Calculated properties

Q: What does transition-state theory on r2SCAN+rVV10 give for the reaction [C6H6O3P]* + HfCl4 → Cl* + [C6H6O3P]HfCl3* at a full inhibitor layer of phenylphosphonic acid (bound by PhPO3H2 + OH* → PC6H5O3* + H* + H2O; 3.3 per nm²) on OH-terminated amorphous HfO2 (6.7 OH nm⁻²) (at a gas pressure of 10 Pa, in a 1.19 nm² simulation cell) (remark: not checked against measurements; from a constrained structure, not a true saddle; one patch of a glass that a learned potential made; the top may be a constrained point on the way into the layer; the top of the way in, as none of the reaction's own was located; with estimated vibrations)?
A: The Arrhenius activation energy of the reaction from the adsorbed state (250 °C) is 0.64 eV, the log10 of the prefactor of the reaction from the adsorbed state in s⁻¹ (250 °C) is 13.5, the log10 of the rate constant of the reaction from the adsorbed state in s⁻¹ (250 °C) is 7.3 and the log10 of the forward rate per site in s⁻¹, ignoring the reverse reaction (250 °C) is 3.1.

Q: What does transition-state theory on optB88-vdW//r2SCAN+rVV10 give for the reaction [C3H4F3S]* + HfCl4 → Cl* + [C3H4F3S]HfCl3 at a full inhibitor layer of CF3C2H4SH (bound by CF3C2H4SH → C3H4SF3* + ½ H2; 6.1 per nm²), less one molecule per cell, on bare W(110) (1.48 nm² cell, gas at 10 Pa) (remark: not checked against measurements; from a constrained structure, not a true saddle; the reference layer relaxed to a lower form; the top may be a constrained point on the way into the layer; with estimated vibrations)?
A: The Arrhenius activation energy of the reaction from the adsorbed state (250 °C) is 1.69 eV, the log10 of the rate constant of the reaction from the adsorbed state in s⁻¹ (250 °C) is -4.6, the log10 of the reverse rate constant in s⁻¹ (250 °C) is 5.9 and the log10 of the reaction probability per collision (250 °C) is -17.3.

Task: estimate the transition-state theory on rev-vdW-DF2//r2SCAN+rVV10 result for the reaction RuCpEt(CO)2 → Ru(C5H5)Et(CO)* + CO* (RuCpEt(CO)2 = dicarbonyl(cyclopentadienyl)(ethyl)ruthenium) at a full inhibitor layer of aniline (bound by aniline → C6H6N* + ½ H2; 5.4 per nm²) on clean (111) facet of Cu (at a gas pressure of 10 Pa, in a 1.48 nm² simulation cell) (remark: not checked against measurements; a structure isn't fully relaxed; a surface atom is drawn up, over an unknown barrier; from a constrained structure, not a true saddle; its electronic state is in doubt; with estimated vibrations).
Answer: Arrhenius activation energy of the reaction from the adsorbed state (250 °C) 2.83 eV, log10 of the rate constant of the reaction from the adsorbed state in s⁻¹ (250 °C) -15.0 and log10 of the reaction probability per collision (250 °C) -29.9

Q: What does transition-state theory on optB88-vdW//r2SCAN+rVV10 give for the reaction [C8H18O3P]* + Mo(CO)6 → [C8H18O3P]Mo(CO)5* + CO at a full inhibitor layer of octylphosphonic acid (bound by OctPO3H2 → PC8H18O3* + ½ H2; 5.0 per nm²) on TiN(100) (clean surface) (at a gas pressure of 10 Pa, in a 1.78 nm² simulation cell) (remark: not checked against measurements; from a constrained structure, not a true saddle; with estimated vibrations)?
A: The Arrhenius activation energy of the reaction from the adsorbed state (250 °C) is 3.90 eV, the log10 of the rate constant of the reaction from the adsorbed state in s⁻¹ (250 °C) is -27.0 and the log10 of the reaction probability per collision (250 °C) is -38.9.

Task: estimate the transition-state theory on rev-vdW-DF2//r2SCAN+rVV10 result for the reaction MoH2(C5H5)* + H2 → MoH3(C5H5)* + H* (with that H on an atom that held the fragment) on methylated amorphous SiO2 (a model of SiOCH), with 2.8 Si-CH3 and 1.4 OH per nm², carrying the product of O-H* + MoCp2H2 → O-MoH2(C5H5)* + CpH (1.45 nm² cell, gas at 10 Pa) (remark: not checked against measurements; one patch of a glass that a learned potential made; the slab may have a lower form; with estimated vibrations).
Answer: Arrhenius activation energy of the reaction from the adsorbed state (250 °C) 1.45 eV, log10 of the rate constant of the reaction from the adsorbed state in s⁻¹ (250 °C) -0.7 and log10 of the forward rate per site in s⁻¹, ignoring the reverse reaction (250 °C) -10.2

Q: What does transition-state theory on r2SCAN+rVV10 give for the reaction Hf(NMe2)4 → C8H23HfN4* + H* (by C-H scission; Hf(NMe2)4 = tetrakis(dimethylamido)hafnium) at a full inhibitor layer of 1,3-diisopropylimidazol-2-ylidene (bound by IiPr → C9H15N2* + ½ H2; 1.9 per nm²) on bare Ru(0001) (1.57 nm² cell, gas at 10 Pa) (remark: not checked against measurements; with estimated vibrations)?
A: The Arrhenius activation energy of the reaction from the adsorbed state (250 °C) is 1.16 eV, the log10 of the prefactor of the reaction from the adsorbed state in s⁻¹ (250 °C) is 8.6, the log10 of the rate constant of the reaction from the adsorbed state in s⁻¹ (250 °C) is -2.6 and the log10 of the reaction probability per collision (250 °C) is -15.4.